Computed values

| compound | space group | system | functional | remark | result |
|---|---|---|---|---|---|
| zinc oxide (ZnO) | P6_3mc, hexagonal | wurtzite structure, in tension along [2-1-13], other stresses relaxed | DFT (PBEsol) | the same calculation in r2SCAN missed its lab check | ideal tensile strength (first peak of the true stress) 20.0 GPa |
| amorphous In-Ga-Zn-O (In:Ga:Zn = 2:1:3) | - | O atom (of a hydroxyl; neighbours In at 2.16 Å (which has 6 O), In at 2.22 Å (5 O), Zn at 2.28 Å (5 O); H at 0.964 Å; 0.96 Å from the defect) at interstitial H (charge +1; as a hydroxyl; nearest metals In at 2.7 Å, In at 2.8 Å, Zn at 2.8 Å, Zn at 2.8 Å and Ga at 3.1 Å), 1 eV broadening, energy scale calibrated to ZnO's measured peak | r²SCAN with half a core hole | not checked against measurements; a learned potential made the glass; includes a lasting rearrangement of the glass | peak cross-section of the O K-edge absorption (1st of 2 peaks) 1.10 Mb; peak cross-section of the O K-edge absorption (2nd of 2 peaks) 1.13 Mb |